1. Cr1 P1 Rh5 (P4/mmm): r²SCAN + spin-orbit coupling MAE per unit volume 0.10 MJ/m³, MAE 0.061 meV per magnetic atom
2. Au2 Nb3 (I4/mmm): r2SCAN Au-site Vzz -20.1 ×10²¹ V/m², Au quadrupolar asymmetry parameter ηQ 0.00, magnitude of CQ(Au) 266 MHz, highest NQR transition frequency for Au 133 MHz
3. Sb2 Ti3 Zr1 (Pmc2_1): r²SCAN + spin-orbit coupling MAE per unit volume 0.17 MJ/m³, MAE 0.040 meV per magnetic atom
4. Al1 Ir1 Sr1 (Pbcm), 193Ir Mössbauer resonance: r2SCAN iridium quadrupole splitting Δ 2.63 mm/s, Ir-site Vzz 16.9 ×10²¹ V/m², Ir quadrupolar asymmetry parameter ηQ 0.21
5. Bi1 Sb1 Te3 (P2/m), p-type carriers: HSE06 + spin-orbit coupling thermopower at 300 K for a doping level of 1e+21 cm⁻³ 31 μV/K
6. wolframite-type GaTaO4 (P2/c), gallium self-interstitial, at the allowed chemical potentials that minimize its formation energy: r²SCAN with HSE06 band edges (remark: further charges may be stable) formation energy in the +1 charge state with the Fermi level at the valence band maximum 0.73 eV
7. hcp Os, 189Os Mössbauer resonance: r2SCAN quadrupole coupling eQV_zz at the Os site -4.43 mm/s, Os-site Vzz -6.21 ×10²¹ V/m², Os quadrupolar asymmetry parameter ηQ 0.00
8. In2 Mo1 O6 (P4_2/mnm): r²SCAN + spin-orbit coupling (remark: The undoped crystal's own electrons and holes change the coefficient by 10 μV/K or more up to 10¹⁸ per cm³ at 900 K, and the second set's often at heavier doping and lower temperature too. Those values hang on the gap, and on giving electrons and holes the same relaxation time. r2SCAN usually makes a gap too narrow. HSE06 gives these bands a gap of 2.32 eV) undoped electrical conductivity over relaxation time along the a axis at 600 K 9e-06 ×10¹⁸ per Ω m s, undoped electrical conductivity over relaxation time along the c axis at 600 K 1.9e-05 ×10¹⁸ per Ω m s
9. monolayer PtSeS stacked on monolayer PbI2: HSE06 with a spin-orbit shift calculated band gap Eg of PbI2 2.450 eV, calculated band gap Eg of PtSeS 2.111 eV
10. Cs8Au3Br4 (C2/m): HSE06 calculated lowest direct bandgap 0.53 eV
11. Ca3 Sr1 (C2/m): r2SCAN Sr 4d projected DOS at the Fermi level (states/eV per Sr atom) 0.40, Ca 3d projected DOS at the Fermi level (states/eV per Ca atom) 0.22
12. Ag2 Hg1 Se2 Sn1 Te2 (C2): GW (G0W0@HSE06) calculated lowest direct bandgap 0.64 eV
13. Cu1 Ir1 La2 Mg4 (Amm2), 193Ir Mössbauer resonance: r2SCAN iridium quadrupole splitting Δ 5.35 mm/s, Ir-site Vzz 31.5 ×10²¹ V/m², Ir quadrupolar asymmetry parameter ηQ 0.80
14. Li1 O3 Ta1 (Pnma), oxygen self-interstitial, at the allowed chemical potentials that minimize its formation energy: r²SCAN with HSE06 band edges (remark: further charges may be stable) midgap formation energy 3.05 eV
15. Sc3AuGa5 (P-62m), 197Au Mössbauer spectrum: r2SCAN gold quadrupole splitting Δ -0.09 mm/s, Au-site Vzz -0.89 ×10²¹ V/m², Au quadrupolar asymmetry parameter ηQ 0.00
16. Br6 Rh1 Tl2 (Fm-3m): HSE06 calculated bandgap energy 0.19 eV
17. La3SbAsO (P21/m), 121Sb Mössbauer spectrum: r²SCAN+rVV10 Sb isomer shift relative to InSb 1.23 mm/s, quadrupole coupling eQV_zz at the Sb site -2.49 mm/s, Sb-site Vzz 5.69 ×10²¹ V/m², Sb quadrupolar asymmetry parameter ηQ 0.09
18. Ir1 Y3 Zn3 (C2/m), 193Ir Mössbauer resonance: r2SCAN iridium quadrupole splitting Δ -3.59 mm/s, Ir-site Vzz -23.3 ×10²¹ V/m², Ir quadrupolar asymmetry parameter ηQ 0.03
19. Cu1 La1 Pt1 Si2 (I-4m2): r2SCAN La-site Vzz -0.74 ×10²¹ V/m², magnitude of CQ(La) 3.69 MHz, highest NQR transition frequency for La 0.790 MHz, Pt-site Vzz -5.74 ×10²¹ V/m², Pt quadrupolar asymmetry parameter ηQ 0.00
20. C11H14N2O4 (P-1): r²SCAN+rVV10 shifted to the HSE06 gap νd 6.6
21. Co5 Ni6 Pt1 (Cmmm): r2SCAN Pt-site Vzz 2.95 ×10²¹ V/m², Pt quadrupolar asymmetry parameter ηQ 0.42
22. Fe1 Ge2 Rh1 Y1 (I-4m2): r2SCAN Curie–Weiss temperature -285 K
23. Au1 Sn3 (I4/mmm), 197Au Mössbauer resonance: r2SCAN gold quadrupole splitting Δ -2.65 mm/s, Au-site Vzz -25.0 ×10²¹ V/m², Au quadrupolar asymmetry parameter ηQ 0.00
24. Ag1 I4 Mn1 O12 (P-1): r²SCAN + spin-orbit coupling m_orb(Mn) for M ∥ [0.04 1 0.52] -0.003 Bohr magnetons